DFT results

When Sc2PSe (Pmmn) is calculated with DFT (PBEsol) (remark: without LO-TO splitting), the highest optical phonon frequency at Γ is 356 cm⁻¹.